Simulation summary

Crystal, Method, Remark, Shortest O–Rh bond length between adsorbate and surface [Å], "r_max(O–H), adsorbate-internal bonds [Å]", Length of the O–O bond in the adsorbed state [Å]
H2O2 adsorbed on the Rh(111) surface, rev-vdW-DF2, "some starts fell apart, so it may be short-lived", 2.20, 1.00, 1.49